Simulation summary

crystal & symmetry & method & result \\
\hline
Sr3SnOS4 & I-43m, cubic & r2SCAN & calculated minimum direct band gap 1.55 eV \\
Zn2WO5 & P-1, triclinic & r2SCAN & mean atomic volume 12.2 Å³/atom \\